DFT results

We ran r2SCAN on a neutral Tl vacancy in CuF$_3$Tl in #140 (supercell of 30 atoms) and found that its mean outward shift of the defect site's first shell of neighbours is 0.021 Å and its largest shift of a host atom is 0.154 Å.

When a (100) film of CrP2 (about 7 Å thick, with Mo for the outermost Cr) is calculated with r2SCAN, the density of states within about 0.2 eV of the Fermi level is 0.479 states/eV per atom.

When a Ru substitutional on Co (next to 10 Co and 2 Pd) in Co$_8$Pd in #139 (site fraction 1/24) is calculated with r2SCAN (remark: doubtful), the net spin moment of the cell is 44.88 μB.

We ran PBEsol on Ga substituting for In (14-fold site) in SrCaLa2In4 in R-3m (1 in 16) and found that its substitution energy is 0.07 eV.

When HgTe$_6$Zn$_5$ in #157 is calculated with HSE06 (remark: doubtful: it includes the strain energy of another functional's geometry), the energy of mixing from ZnTe and HgTe in the P63mc structure is 2.293 meV/atom.

When the (110) surface plane of AlIn$_2$P$_3$ in #36 (film thickness 8.0 Å) is calculated with r2SCAN+rVV10, the ionization energy is 5.78 eV.

We ran HSE06 on Al$_2$GaLaPd in #44 and found that its density of states within about 0.2 eV of the Fermi level is 0.370 states/eV per atom.

When a (010) thin film of Al$_2$Pt$_3$ZnZr$_3$ (thickness ≈ 12 Å, indexed as {10-10} in the underlying hexagonal cell) is calculated with PBEsol, the density of states within about 0.2 eV of the Fermi level is 0.712 states/eV per atom.

We ran SCAN+rVV10 on the (010) surface of RaSrCdSb2 in Cmc21 (9.4 Å film) (remark: doubtful: it includes the strain energy of another functional's geometry) and found that its surface energy is 0.61 J/m2.

We ran TASK on the (001) surface plane of AgBaSi in #198 (film thickness 13.6 Å) and found that its density of states within about 0.2 eV of the Fermi level is 0.459 states/eV per atom.

We ran r2SCAN on In substituting for Au (12-fold site) in Sr2Pd5Au5 in Pmmm (1 in 10) and found that its lattice constant a is 4.441 Å, its lattice constant b is 5.593 Å, its lattice constant c is 9.730 Å, its mean distance from the doped site to its 12 nearest neighbours is 3.019 Å and its change in volume per atom is 1.028 %.

We ran evGW0@r2SCAN on CsKSe in #129 and found that its theoretical band gap is 3.35 eV.

We ran HISS on Ag$_2$As$_2$CaLi$_2$ in #166 (remark: doubtful) and found that its theoretical band gap is 0.25 eV.

When BaO$_9$Si$_3$Sr$_2$ in #160 is calculated with PBEsol+D3 (remark: doubtful: it includes the strain energy of another functional's geometry), the energy of formation is -3.16 eV/atom.

When the (100) surface plane of Ge$_2$Pd$_7$Sc in #139 (film thickness 8.0 Å) is calculated with HSE06, the density of states within about 0.2 eV of the Fermi level is 0.282 states/eV per atom.

When the (311) surface plane of simple cubic polonium (film thickness 7.0 Å) is calculated with HSE06, the density of states within about 0.2 eV of the Fermi level is 0.528 states/eV per atom.